Simulation summary

A Ga atom (bonded to 4 O; 3.75 Å from the defect) at an O vacancy holding one H (charge -1; as H on metal; the missing O was bonded to 2 Ga and 1 Zn; nearest metals Ga at 1.6 Å, Zn at 1.6 Å, Ga at 1.9 Å, Zn at 3.6 Å and Ga at 3.8 Å) in InGaZnO4 (amorphous) was studied in r²SCAN (remark: such values missed their lab check; a learned potential made the glass; metals trap two of the electrons, and in HSE06 such forms are almost never as stable as charge +1; includes a lasting rearrangement of the glass), where its ⁷¹Ga C_Q equals 11.4 MHz and its electric field gradient asymmetry parameter equals 0.55.